First-principles data

[optB86b-vdW] CuNiTi (I4mm): density of electronic states g(E) within roughly 0.4 eV on either side of the Fermi level = 0.530 states/eV per atom
[DFT (PBEsol)] Ga6PAs3Sb2 (Cm): density of electronic states g(E) within roughly 0.4 eV on either side of the Fermi level = 0.323 states/eV per atom
[AM05] Zr3CN2 (P-3m1), neutral antisite nitrogen on the carbon sublattice (N_C), cell size N_atoms = 24: density of electronic states g(E) within roughly 0.4 eV on either side of the Fermi level = 0.298 states/eV per atom
[DFT (PBEsol)] L12 Cu3Al: density of electronic states g(E) within roughly 0.4 eV on either side of the Fermi level = 0.311 states/eV per atom
[r2SCAN meta-GGA] RuNi3Si8 (Pm-3m) (remark: doubtful): density of electronic states g(E) within roughly 0.4 eV on either side of the Fermi level = 0.195 states/eV per atom
[r2SCAN meta-GGA] Al3Cu2Ru (Pmma), gallium replacing aluminum (Ga_Al) (next to 6 Al, 4 Cu and 4 Ru), 1-in-12 replacement: density of electronic states g(E) within roughly 0.4 eV on either side of the Fermi level = 0.294 states/eV per atom
[DFT (PBEsol)] Ga4Sb3P (P-43m): density of electronic states g(E) within roughly 0.4 eV on either side of the Fermi level = 0.061 states/eV per atom, highest Gamma-point phonon wavenumber of the calculated cell = 306.6 cm-1
[DFT (PBEsol)] MoCrCN (P-6m2), neutral nitrogen self-interstitial (N_i), cell size N_atoms = 32: density of electronic states g(E) within roughly 0.4 eV on either side of the Fermi level = 0.448 states/eV per atom